ordered W₀.₅Mo₀.₅Se₀.₅Te₁.₅ (No. 156); r2SCAN+rVV10; V/N 24 Å3/atom
ordered CsHgBrI₁.₅Cl₀.₅ (No. 6), +1.6% uniaxial strain along [001], other dimensions held; SOGGA (remark: doubtful: the cell may not be fully relaxed); electron band mass 0.49 m_0